Simulation summary

reaction of Si(NH2)3-NH2 (Si3N4 cluster model) with two HF in water to break the Si–N bond, extra explicit H2O: 3, etchant: 1 mol/L, preassociated, mechanism: associative
functional: PBE0-D3(BJ)/SMD//B3LYP-D4
remark: this method missed its lab check; ωB97M-V's Si-N barriers are far below those from measured etch rates
ΔG‡ at 25 °C (maximum rise in G from the reactants or any prior minimum): 42.2 kJ mol⁻¹
decadic logarithm of the Eyring–Polanyi rate per bond in s⁻¹ at 25 °C with the pre-formed etchant complex at 1 mol dm⁻³: 5.4

a-SiO2 with 4.1 OH/nm², etch step (*O)SiF3 + H2O(g) → *OH + SiF3(OH)(g) (H2O breaking the last Si-O back bond; once the site has reacted with 2 HF), initial bond lengths at one Si site: Si–F 1.56, 1.57, 1.57 Å, Si–O 1.60 Å, cell area 1.45 nm²
functional: transition-state theory on r2SCAN+rVV10
remark: this method missed its lab check on barriers; one patch of a glass that a learned potential made; one site of one small amorphous model; the surface is metastable, as it has a lower form
log10 of the rate per empty site in s⁻¹ for gas-phase reactant at 1 Torr crossing the barrier at 25 °C: -7.7
log10 of the rate per empty site in s⁻¹ for gas-phase reactant at 1 Torr crossing the barrier at 250 °C: -4.0
log10 of the rate per empty site in s⁻¹ for gas-phase reactant at 1 Torr crossing the barrier at 600 °C: -1.9
log10 of the rate constant (s⁻¹) from the adsorbed state at 25 °C: -4.3
log10 of the rate constant (s⁻¹) from the adsorbed state at 250 °C: 3.0
log10 of the rate constant (s⁻¹) from the adsorbed state at 600 °C: 6.9

the reaction SiHCl3* → SiHCl2* + Cl* on Ni-terminated δ-Ni2Si(100) (axes b < a < c)
functional: optB88-vdW//rev-vdW-DF2
remark: the same calculation in rev-vdW-DF2 missed its lab check; it probably has a faster way to split
transition-state energy relative to the adsorbed reactant: 0.28 eV
apparent activation energy relative to the gas-phase reactant: -1.24 eV

gaseous [Bi(OtBu)3]2
functional: PBE0-D3(BJ)
molecular dipole moment: 0.01 D
highest occupied molecular orbital eigenvalue, ε_HOMO: -6.81 eV
calculated HOMO–LUMO gap: 6.11 eV
ZPVE: 1976.4 kJ mol⁻¹
standard molar entropy at 298 K: 1069 J/(mol K)
harmonic frequency of the strongest IR band: 1212 cm-1

amorphous InGaZnO4 of low density (5.53 g/cm³), O atom (of a hydroxyl; neighbours Ga at 1.98 Å (which has 5 O), Zn at 2.04 Å (5 O), Ga at 2.26 Å (5 O); H at 0.967 Å; 0.97 Å from the defect) at interstitial H (charge +1; as a hydroxyl; nearest metals Zn at 2.4 Å, Ga at 2.6 Å, Ga at 2.6 Å, In at 3.1 Å and Zn at 3.2 Å), 1 eV broadening, energy scale calibrated to ZnO's measured peak
functional: r2SCAN with a full core hole
remark: not checked against measurements; a learned potential made the glass
O K-edge absorption cross section at the 1st of 3 peaks: 1.31 Mb
oxygen K-edge photoabsorption cross section at peak 2 of 3: 0.88 Mb
O K-edge XAS peak height (absolute cross section, 3rd of 3 peaks): 0.39 Mb

adsorbate-free Ir(111), O atom (bonded to C and Si, and to Ir of the surface) of intact adsorbed SiMe3(OMe), surface coverage 0.98 nm⁻²
functional: r2SCAN+rVV10
length of the O–C bond: 1.43 Å
length of the O–Si bond: 1.70 Å
length of the O-Ir bond to the substrate: 2.38 Å
Δz above the uppermost heavy atom of the adsorbate-free surface: 2.4 Å

amorphous InGaZnO_x (In/Ga/Zn molar ratio 1/2/1), Ga atom (bonded to 4 O at 1.86 to 1.87 Å), melt-quench model no. 4, without defects
functional: r2SCAN with semicore states
remark: such values missed their lab check; a learned potential made the glass
quadrupole interaction constant C_Q of the ⁷¹Ga nucleus: -5.3 MHz

the reaction chain-C6* → 2 CCC* on Al/Rh-terminated RhAl(110), chain-C6: a chain of bare carbon atoms
functional: optB88-vdW//rev-vdW-DF2
remark: not checked against measurements
surface reaction energy ΔE, each adsorbate in its own cell: 1.63 eV

H/Si0.5Ge0.5(100)-(2×1) with two H per dimer (one on each atom), band of the Ge-H stretch of GeH bonded to three Si (one mode per cell) at the reacting site after the step Si-H* + MoO2Cl2 → Si-MoO2Cl* + HCl, 1.2 nm² supercell
functional: rev-vdW-DF2
remark: one random arrangement of the alloy; the product may have lower forms
⟨d⟩ of the stretching bonds: 1.549 Å

Te impurity at the Σ9 (221)[1-10] symmetric tilt grain boundary in face-centered cubic Ag, 1 solute atom per 0.76 nm²
functional: PBEsol
remark: the same calculation in r2SCAN missed its lab check
energy change on moving the solute from a substitutional site in bulk Ag to the most stable segregation site: -0.34 eV

a-TiO2 (4.1 OH/nm²), reaction [C6H6N]* + MoCl5 → Cl* + [C6H6N]MoCl4 at a full inhibitor layer of aniline (bound by aniline + OH* → C6H6N* + H2O; 2.7 per nm²), less one molecule per cell,, 1.46 nm² supercell, gas pressure 10 Pa
functional: transition-state theory on optB88-vdW//r2SCAN+rVV10
remark: not checked against measurements; from a constrained structure, not a true saddle; in the adsorbed product the ligand only bridges to the surface; one patch of a glass that a learned potential made; the products lie above the transition state; with estimated vibrations
log10 of the reverse rate constant in s⁻¹ at 400 °C: 12.2

beta-Ga2O3 [C2/m], Ag dopant on a Ga site (AgGa), most favourable atomic arrangement for each defect charge
functional: HSE06
remark: the supercell may bias an open shell's anisotropy; not checked against measurements
lowest of the three principal elastic dipole components, charge -1, Fermi level pinned to the VBM (positive = lattice dilation): 9.7 eV
middle principal elastic dipole moment at charge -1, Fermi level at VBM (sign convention: positive expands the crystal): 10.5 eV
maximum eigenvalue of the elastic dipole tensor P_ij for q = -1 and E_F = E_VBM (positive = expansive): 15.6 eV